Calculated properties

CAM-B3LYP gives a neutral native Tl interstitial in pseudo-hollandite TlCr5Se8 (28-atom supercell) (remark: doubtful) a theoretical largest gap near EF of 1.595 eV.

r²SCAN gives monoclinic ordered Hg0.4Zn0.6Te [#8] a theoretical largest gap near EF of 0.533 eV and a theoretical occupied-unoccupied gap of 0.533 eV.

GGA-PBEsol gives Cu2InGaS4 [I-42m] a theoretical largest gap near EF of 0.263 eV and a theoretical occupied-unoccupied gap of 0.263 eV.

HSE gives an Al substitutional on Ga in NaCl-type GaN (12.5% Al substitution) a theoretical largest gap near EF of 2.128 eV and a theoretical occupied-unoccupied gap of 2.128 eV. Experiment gives undoped GaN (adamantine) a band gap of 3.4 eV (300 K).